With r2SCAN shifted to the HSE06 gap, we obtain for Dy2MoO6 (C2/c) (remark: 4f levels left out) an optical absorption edge at 1 μm⁻¹ (direct transitions only) of 3.96 eV, a calculated excess of the optical onset over the energy gap of 0.61 eV, an optical absorption edge at 10 μm⁻¹ (direct transitions only) of 4.32 eV, an α_direct at λ = 589 nm of 0.00 per μm and an ideal solar cell efficiency η (thickness L = 0.5 μm, direct absorption) of 0.3 %.

Calculations on C18H26CuN4O4 (P-1) with r2SCAN+rVV10 shifted to the HSE06 gap yield an optical absorption edge at 1 μm⁻¹ (direct transitions only) of 4.59 eV, a calculated excess of the optical onset over the energy gap of 0.87 eV, an optical absorption edge at 10 μm⁻¹ (direct transitions only) of 5.20 eV, an α_direct at λ = 589 nm of 0.00 per μm and an ideal solar cell efficiency η (thickness L = 0.5 μm, direct absorption) of 0.1 %.

With r2SCAN+rVV10 shifted to the HSE06 gap, we obtain for C10H10N2O2 (P21/c) an optical absorption edge at 1 μm⁻¹ (direct transitions only) of 2.94 eV, a calculated excess of the optical onset over the energy gap of 0.04 eV, an optical absorption edge at 10 μm⁻¹ (direct transitions only) of 4.59 eV, an α_direct at λ = 589 nm of 0.00 per μm and an ideal solar cell efficiency η (thickness L = 0.5 μm, direct absorption) of 2.5 %.

Calculations on Tl2CeP2S7 (#14) with r2SCAN+rVV10 shifted to the HSE06 gap yield an optical absorption edge at 1 μm⁻¹ (direct transitions only) of 3.18 eV, a calculated excess of the optical onset over the energy gap of 0.05 eV, an optical absorption edge at 10 μm⁻¹ (direct transitions only) of 5.23 eV, an α_direct at λ = 589 nm of 0.00 per μm and an ideal solar cell efficiency η (thickness L = 0.5 μm, direct absorption) of 1.1 %.